Calculated properties

crystal; symmetry; system; method; remark; energy of substitution [eV]
Ni₃Cu₃S₈; #166; gold substituting for copper (6-fold site), on 1 of 6 sublattice sites; HSE06; -; 0.76
Ta₃Zn₂N; #213; phosphorus substituting for nitrogen, on 1 of 4 sublattice sites; r2SCAN; -; 2.57
Pb8SSe3Te4; R-3m; Sb substituting for Se, 1 in 6; PBEsol; doubtful; 1.65
Ba₂VO₄; #14; selenium substituting for oxygen (site 3 of 4), on 1 of 16 sublattice sites; r2SCAN+rVV10; doubtful: it includes the strain energy of another functional's geometry; 3.15
Au₂Zn₃Sn₂; #194; indium substituting for tin, on 1 of 12 sublattice sites; MS0; doubtful: it includes the strain energy of another functional's geometry; -0.35
Ca₃AlO; #221; zinc substituting for calcium, on 1 of 24 sublattice sites; SOGGA; doubtful; 1.85
MnCoPd₃Ni₃; #99; zinc substituting for nickel (next to 2 Co, 2 Mn, 6 Ni and 2 Pd), on 1 of 12 sublattice sites; r2SCAN; doubtful; -0.49
In₄Al₃P₆Sb; #1; germanium substituting for phosphorus (site 1 of 6), on 1 of 12 sublattice sites; HSE06; doubtful: it includes the strain energy of another functional's geometry; 2.03
A15 V₃Co; -; zinc substituting for vanadium, on 1 of 24 sublattice sites; PBEsol; -; 0.77
hexagonal Ni₃In; -; silicon substituting for indium, on 1 of 6 sublattice sites; PBEsol; -; -1.25
TaSn₃S₄Se₄; #6; arsenic substituting for selenium (site 1 of 3), on 1 of 8 sublattice sites; PET-OMat-S (machine-learned potential); doubtful: it includes the strain energy of another functional's geometry; 0.92
In₃AlAs₂Sb₂; #8; selenium substituting for antimony (site 1 of 4), on 1 of 8 sublattice sites; HSE06; doubtful: it includes the strain energy of another functional's geometry; -0.15